First-principles data

| formula | space group | system | functional | result |
|---|---|---|---|---|
| tetragonal Pd2O(SO4) | #88 | - | r2SCAN+rVV10 | density 5.72 g cm⁻³; ΔE vs. competing phases 25 meV/atom; crystal binding energy relative to isolated atoms 4.23 eV/atom |
| orthorhombic barium nickel oxide Ba3Ni2O5 | #64 | - | r2SCAN+U | density 5.87 g cm⁻³; ΔE vs. competing phases 102 meV/atom |
| K2LiCrH6 | P-3m1 | - | r2SCAN meta-GGA | formation energy -0.3 eV/atom |
| Bi2TeO6 | Cmce | - | r2SCAN meta-GGA | cell volume per atom 13 Å^3/atom |
| orthorhombic Ti3BO | #62 | (1 2 1) surface | r2SCAN meta-GGA | specific surface energy 2.5 J m⁻² |
| trigonal Ag2TeO2 | #164 | - | r2SCAN+rVV10 | cell volume per atom 20 Å^3/atom |
| cubic Ti-Fe-Zn compound TiFe2Zn | #225 | - | r2SCAN meta-GGA | magnetization M 1.0 Bohr magnetons per atom |
| trigonal iron molybdenum chloride FeMoCl6 | #162 | - | r2SCAN+U+rVV10 | magnetization M 0.0 Bohr magnetons per atom |
| monoclinic rubidium mercury oxide RbHg2O2 | #12 | - | r2SCAN meta-GGA | magnetization M 0.0 Bohr magnetons per atom |
| orthorhombic Li3Mg2Ni2RuO8 | #35 | - | r2SCANh | magnetization M 0.0 Bohr magnetons per atom |
| GeW2O7 | P-1 | - | r2SCAN meta-GGA | computed energy band gap 1.5 eV |
| trigonal chromium tungsten nitride CrWN2 | #164 | - | r2SCAN meta-GGA | cell volume per atom 9 Å^3/atom |
| monoclinic palladium germanide Pd5Ge | #12 | - | r2SCAN meta-GGA | formation energy -0.3 eV/atom |
| monoclinic NaScGe2S6 | #15 | - | r2SCAN+rVV10 | formation energy -1.0 eV/atom |
| RuNbO4 | I41md | bands: r2scan, kelvin: 600 | r2SCAN+DMFT on the frontier bands at 600 K | instantaneous local moment √⟨m_z²⟩ from DMFT for the frontier bands 1 Bohr magnetons |
| triclinic aluminum hafnium sulfide Al2HfS5 | #2 | - | r2SCAN+rVV10 | magnetization M 0.0 Bohr magnetons per atom |